Simulation summary

Cd$_3$GaSr (No. 107) by MACE-MPA-0 (machine-learned potential) => formation energy per atom -0.30 eV atom⁻¹